ZnB2O4 (C2/c), (010) surface, ending in Zn over 2 O by r²SCAN → vertical relaxation of surface zinc (negative towards the centre of the slab) -0.32 Å
(10-1) monoclinic NiV2O10P2 surface (P21/c), V-terminated, with 2 O beneath by r2SCAN+U → vertical relaxation of surface vanadium (negative towards the centre of the slab) -0.21 Å
(103) tetragonal Ti2Na2Sb2O surface (I4/mmm), terminated by half a plane of Ti, with Na beneath by r²SCAN → vertical relaxation of surface titanium (negative towards the centre of the slab) -0.47 Å
(103) tetragonal Co2LaB2 surface (I4/mmm), Co-terminated, with LaB2 beneath by r²SCAN → vertical relaxation of surface cobalt (negative towards the centre of the slab) -0.25 Å